Simulation summary

crystal & system & theory & remark & defect charge stable across the Si bandgap [e] \\
\hline
interstitial O near the interfaces of the HfO$_{2}$/SiO$_{2}$/Si(110) structure & 3.3 Å into the Si from interface 1, the upper (110) face of Si against SiO2, bonded to 2 Si at charge 0 & r2SCAN & one site in one model; shallow levels aren't counted & 0.00 \\
Si dangling bond (backed by three O) with added NH2 near the interface of SiO2 on Si(110) & 4.3 Å into the amorphous SiO2 from interface 2 & HISS & one site in one model; shallow levels aren't counted; a lower structure may be missing & 0.00 \\
B on Si's site near the interface of Si4O5N2 on Si(001) & 1.5 Å into the amorphous Si4O5N2 from interface 2, at a site bonded to 1 N + 3 O & r2SCAN & one site in one model; shallow levels aren't counted & -1 \\
silicon dangling bond with three silicon neighbors after oxygen addition, close to the interface of Al$_{2}$O$_{3}$ with Si(001) & 0.9 Å into the Si from interface 1, the upper (001) face of Si against Al2O3 & HISS & one site in one model; shallow levels aren't counted; a lower structure may be missing; the passivant also bonds to other atoms & -1 \\